crystal; symmetry; functional; ρ(300 K) [μΩ cm]
TiAuZn2; F-43m, no. 216; DFT-PBEsol; 37